Computed values

H interstitial in amorphous In-Ga-Mg-O (In:Ga:Mg = 1:1:1), model 1 (154 atoms/cell) by HSE06 + transition-state theory with r2SCAN prefactors (remark: a learned potential made the glass; the activation energy is too high, to judge by measurements on In-Ga-Zn oxides; corrected for the glass's own relaxation) → activation energy of the defect's diffusivity at charge +1, 100 to 400 °C 1.33 eV, log D0 (base 10, D0 in cm²/s) from the Arrhenius relation D = D0 exp(-Ea/kT), q = +1, 100 to 400 °C -0.8
vacant O site in amorphous Ga–Zn oxide (Ga:Zn = 5:1), model 4 (174 atoms/cell) by HSE06 (relaxed in HSE06) + transition-state theory with r2SCAN prefactors (remark: a learned potential made the glass; not checked against measurements; corrected for the glass's own relaxation) → activation energy of the defect's diffusivity at charge +2, 100 to 400 °C 1.63 eV, log D0 (base 10, D0 in cm²/s) from the Arrhenius relation D = D0 exp(-Ea/kT), q = +2, 100 to 400 °C -1.7